Hf5ZrN6 (P-6m2), B substituting for N (site 1 of 3), 16.7% B by DFT (r2SCAN) => average DOS within approximately ±0.4 eV of the Fermi level 0.323 states/eV per atom